{"formula": "Ag4 Al3 Ga1 Zr4", "sg": "Imm2", "xc": "HSE06", "remark": "doubtful: the cell and its end members may not have kept one structure", "alloy formation enthalpy from the P6̄m2 parent compounds ZrAgAl and ZrAgGa [meV per atom]": -0.062}